rev-vdW-DF2 gives Al(CH₂CHCH₂)(N(CH₃)₂)(a) → Al(CH₂CHCH₂)(a) + N(CH₃)₂(a) on mixed Al/Co-terminated CoAl (110) (remark: this method missed its lab check) an activation barrier from the adsorbed reactant of 0.91 eV.
RPBE//rev-vdW-DF2 gives the reaction Ti(N(CH3)2)2Cp(NH)* → Ti(N(CH3)2)2(Cp)* + NH* on N/Ti-terminated TiN(100) (remark: only an estimate, as no saddle converged) an activation barrier from the adsorbed reactant of 1.70 eV.
RPBE//rev-vdW-DF2 gives Ni(cyclo[CCHCHCHCH])(NO)* → Ni(NO)* + cyclo[CCHCHCHCH]* on Si-terminated NiSi₂(111) an activation barrier from the adsorbed reactant of 0.92 eV.
r2SCAN+rVV10//rev-vdW-DF2 predicts that the reaction Mo((CH3)3CN)2(N(CH3)2)2* → Mo((CH3)3CN)2(N(CH3)2)* + N(CH3)2* on Si-terminated hexagonal MoSi2(10-11) (remark: the same calculation in rev-vdW-DF2 missed its lab check) has an activation barrier from the adsorbed reactant of 0.10 eV and an energy of the transition state relative to the gas-phase reactant of -2.71 eV.
RPBE//rev-vdW-DF2 predicts that the reaction CH3NH* → CH2NH* + H* on Si-terminated MnP-type RhSi(011) (axes b < a < c) has an activation barrier from the adsorbed reactant of 1.02 eV.
r2SCAN+rVV10//rev-vdW-DF2 predicts that splitting of CH₃OH* into co-products CH₃* and OH* on the (0001) face of ruthenium (remark: the same calculation in rev-vdW-DF2 missed its lab check) has an activation barrier from the adsorbed reactant of 1.83 eV and an energy of the transition state relative to the gas-phase reactant of 0.91 eV.
r2SCAN+rVV10//rev-vdW-DF2 predicts that the reaction IrH(PF3)* → Ir(PF3)* + H* on Ir(111) (remark: the same calculation in rev-vdW-DF2 missed its lab check) has an activation barrier from the adsorbed reactant of 0.32 eV.
r2SCAN+rVV10//rev-vdW-DF2 gives SiHCl* → SiH* + Cl* on the Si-terminated CoSi₂(111) surface (remark: the same calculation in rev-vdW-DF2 missed its lab check; the barrier may be too low, as DFT didn't follow the whole path) an activation barrier from the adsorbed reactant of 0.83 eV.
rev-vdW-DF2 gives the reaction SiHF* → SiH* + F* on Ni-terminated δ-Ni2Si(100) (axes b < a < c) (remark: this method missed its lab check) an activation barrier from the adsorbed reactant of 1.35 eV.
rev-vdW-DF2 predicts that the reaction MoCp(CO)2(NO)* → MoCp(CO)2* + NO* on Mo(321) (remark: this method missed its lab check; it probably has a faster way to split; only an estimate, as no saddle converged) has an activation barrier from the adsorbed reactant of 0.59 eV and an energy of the transition state relative to the gas-phase reactant of -5.73 eV.
optB88-vdW//rev-vdW-DF2 gives the fragmentation of surface-bound MoO(OH)Cl₂ into surface-bound MoOCl₂ and OH on the (001) face of beta-Mo₂N terminated by molybdenum and nitrogen (remark: the same calculation in rev-vdW-DF2 missed its lab check) an activation barrier from the adsorbed reactant of 1.15 eV.
rev-vdW-DF2 predicts that the dissociation of adsorbed SiClCH₃ into adsorbed SiCH₃ and Cl on the Co/Si-terminated CoSi(100) surface (remark: this method missed its lab check) has an activation barrier from the adsorbed reactant of 0.15 eV.
rev-vdW-DF2 predicts that the reaction Hf(NH2)Cl4* → Hf(NH)Cl4* + H* on Hf/N-terminated HfN(100) (remark: this method missed its lab check; the program warned about an electronic state) has an activation barrier from the adsorbed reactant of 1.35 eV.
r2SCAN+rVV10//rev-vdW-DF2 predicts that C₂H₆* ⟶ C₂H₅* + H* at the Si-terminated (011) facet of PtSi (lattice constants b < a < c) (remark: the same calculation in rev-vdW-DF2 missed its lab check) has an activation barrier from the adsorbed reactant of 1.04 eV and an energy of the transition state relative to the gas-phase reactant of 0.78 eV.
rev-vdW-DF2 gives the reaction Cu(hfac)(vtms)* → Cu(CF3C(O)CC(CF3)O)(vtms)* + H* on Al-terminated θ-CuAl2(001) precovered with 5.5 CH3 per nm² (1.83 nm² cell, hfac: hexafluoroacetylacetonate, vtms: vinyltrimethylsilane, SiC5H12) (remark: this method missed its lab check on clean surfaces' barriers; the surface itself rearranges; the layer rearranges into a higher form than its reference, and a lower one may exist; it may split as it lands) an activation barrier from the adsorbed reactant of 2.10 eV.
RPBE//rev-vdW-DF2 gives the dissociation of adsorbed CH₄ into adsorbed CH₃ and H on the Al/Rh-terminated RhAl(110) surface an activation barrier from the adsorbed reactant of 1.10 eV and an energy of the transition state relative to the gas-phase reactant of 1.16 eV.
RPBE//rev-vdW-DF2 predicts that the reaction SiH3OCH(CH2N(CH3)2)(CH3)* → SiH2OCH(CH2N(CH3)2)(CH3)* + H* on Cu(111) (remark: it probably has a faster way to split; DFT didn't follow the whole path; the reactant is unbound in this method, so this means little) has an activation barrier from the adsorbed reactant of 0.56 eV.
RPBE//rev-vdW-DF2 gives Nb(CH₃)₂Cl(a) → Nb(CH₃)Cl(a) + CH₃(a) at the Si-terminated NbSi₂(101̄2) surface (remark: the surface itself rearranges) an activation barrier from the adsorbed reactant of 0.38 eV.
optB88-vdW//rev-vdW-DF2 predicts that the dissociation of adsorbed CH₂CCHCC into adsorbed CHCCHCC and H on the Al/Ni-terminated NiAl(110) surface (remark: the same calculation in rev-vdW-DF2 missed its lab check) has an activation barrier from the adsorbed reactant of 1.24 eV.
r2SCAN+rVV10//rev-vdW-DF2 predicts that the dissociation of adsorbed CH₂OH into adsorbed CHOH and H on the Ni/Si-terminated NiSi(111) surface (remark: the same calculation in rev-vdW-DF2 missed its lab check; the barrier may be too low, as DFT didn't follow the whole path) has an activation barrier from the adsorbed reactant of 1.24 eV.
r2SCAN+rVV10//rev-vdW-DF2 gives the dissociation of adsorbed C₂H₂ into adsorbed CHC and H on the Al/Ir-terminated IrAl(110) surface (remark: the same calculation in rev-vdW-DF2 missed its lab check) an activation barrier from the adsorbed reactant of 1.72 eV and an energy of the transition state relative to the gas-phase reactant of -1.38 eV.
rev-vdW-DF2 gives dissociation of adsorbed H₂ into 2 adsorbed H atoms on Rh(111) at an I precoverage of 6.0 nm⁻² (slab area 1.01 × 10⁻¹⁴ cm² per cell) (remark: this method missed its lab check on clean surfaces' barriers) an activation barrier from the adsorbed reactant of 0.03 eV, a reverse activation barrier from the separately adsorbed products of 0.37 eV, an energy of the transition state relative to the gas-phase reactant of -0.25 eV and an energy of the transition state less that on the clean surface, both relative to the gas of 0.20 eV.
optB88-vdW//rev-vdW-DF2 gives the reaction TaCp(CO)* → Ta(CO)* + (Cp)* on Al-terminated Al3Ta(110) (remark: the same calculation in rev-vdW-DF2 missed its lab check; only an estimate, as no saddle converged) an activation barrier from the adsorbed reactant of 2.53 eV.
RPBE//rev-vdW-DF2 gives *SiBr₃Cl → *SiBr₂Cl + *Br on t-WSi₂(112) (tetragonal phase, Si-terminated) (remark: the reactant is unbound in this method, so this means little) an activation barrier from the adsorbed reactant of 0.57 eV.
optB88-vdW//rev-vdW-DF2 gives the reaction SiHCl* → SiCl* + H* on Si-terminated TaSi2(10-12) (remark: the same calculation in rev-vdW-DF2 missed its lab check) an activation barrier from the adsorbed reactant of 0.03 eV.
rev-vdW-DF2 gives the reaction Ta(HN(CH3)2)(N(CH3)2)2(NH2)* → Ta(N(CH3)2)2(NH2)* + HN(CH3)2* on N-terminated ε-TaN(10-11) (remark: this method missed its lab check) an activation barrier from the adsorbed reactant of 0.45 eV.
RPBE//rev-vdW-DF2 gives the reaction AlH2(Cp)* → AlH2* + (Cp)* on Al-terminated Al3Ti(110) (remark: the saddle is mainly another motion than the bond's breaking) an activation barrier from the adsorbed reactant of 0.77 eV and an energy of the transition state relative to the gas-phase reactant of -0.56 eV.
rev-vdW-DF2 gives Cl–H bond scission of HCl* to Cl* + H* over W(110) (remark: this method missed its lab check; the saddle is mainly another motion than the bond's breaking) an activation barrier from the adsorbed reactant of 0.01 eV and an energy of the transition state relative to the gas-phase reactant of -0.34 eV.
RPBE//rev-vdW-DF2 predicts that the reaction Mo((CH3)3CN)2* → Mo(CH3C(CH2)(CH3)N)((CH3)3CN)* + H* on Si-terminated Mo3Si(110) has an activation barrier from the adsorbed reactant of 1.13 eV.
r2SCAN+rVV10//rev-vdW-DF2 gives the reaction CH3CH2CHC* → CH3CHCHC* + H* on Ru/Si-terminated CsCl-type RuSi(110) (remark: the same calculation in rev-vdW-DF2 missed its lab check) an activation barrier from the adsorbed reactant of 1.29 eV.
RPBE//rev-vdW-DF2 predicts that the reaction Ir(CH3C(O)CHC(CH2)O)(acac)2* → Ir(acac)2* + CH3C(O)CHC(CH2)O* on Si-terminated IrSi(011) (axes b < a < c) (acac: acetylacetonate) (remark: the barrier may be too low, as DFT didn't follow the whole path; DFT didn't follow the whole path) has an activation barrier from the adsorbed reactant of 1.40 eV.
r2SCAN+rVV10//rev-vdW-DF2 predicts that SiH₃CH₃* → SiH₂CH₃* + H* on Si-terminated TiSi(210) (b < c < a) (remark: the same calculation in rev-vdW-DF2 missed its lab check) has an activation barrier from the adsorbed reactant of 0.31 eV and an energy of the transition state relative to the gas-phase reactant of -0.92 eV.